ωB97M-V/C-PCM//B3LYP-D4 predicts that the reaction HF + B(NH2)2(NHB(NH2)2) → BF(NH2)2 + B(NH2)3 in aqueous solution (un-ionized molecules at 1 M in pure water, without explicit solvation) (remark: checked against only a few measurements) has a Gibbs free energy of reaction at 25 °C of -73.0 kJ mol⁻¹.
r2SCAN + transition-state theory with a kT/h prefactor gives an O vacancy near the interface of SiO2 on a Si0.5Ge0.5(001) layer strained to the Si lattice (0.9 Å into the Si0.5Ge0.5 from interface 1, total charge 0, reaction: Si-Si + H2O → Si-OH + H-Si) (remark: one path at one site in one model; the bonds that change differ from those named; the reactants have a lower arrangement; not checked against measurements) a log10 of the zero-point-energy-corrected forward reaction frequency in Hz (s⁻¹) at 125 °C of 9.6 and a log10 of the zero-point-energy-corrected forward reaction frequency in Hz (s⁻¹) at 400 °C of 11.2.